- MgO6RuSb (P4_2nm), 300 K: r²SCAN upper cut-off frequency enclosing 50% of the integrated spectral thermal conductivity κ(ω) 80 cm^-1, upper cut-off frequency enclosing 90% of the integrated spectral thermal conductivity κ(ω) 170 cm^-1
- P2PtSi3 (P1): r²SCAN (remark: signs depend on the cell's orientation) d11 0.0 pC/N, d12 -0.1 pC/N, d13 0.2 pC/N, d14 -0.2 pC/N, d15 0.3 pC/N, d16 -1.2 pC/N